Calculated properties

Q: What does transition-state theory on rev-vdW-DF2//r2SCAN+rVV10 (no better than guessing on published processes) give for the initial uptake of Mo(CO)6 with no inhibitor on bare Mo(110) versus α-cristobalite SiO2(101) with 4.9 OCH3 per nm² (10 Pa precursor partial pressure) (remark: this method missed its lab check on sticking probabilities; first steps on ideal surfaces, not a film's selectivity; this approach missed its lab check on selectivity; uptake on Mo(110) may be too high; uptake on methoxylated cristobalite may be too low)?
A: The log10 of the uptake rate on Mo(110) over that on methoxylated cristobalite (150 °C) is 17.8, the log10 of the uptake rate on Mo(110) over that on methoxylated cristobalite (250 °C) is 15.2 and the log10 of the uptake rate on Mo(110) over that on methoxylated cristobalite (350 °C) is 13.4.